First-principles data

La₃Ru₂Au (space group No. 123) | r²SCAN | real part of the dielectric function at 633 nm 2.3 | absorptive part ε_2 of the complex permittivity for 633 nm light 23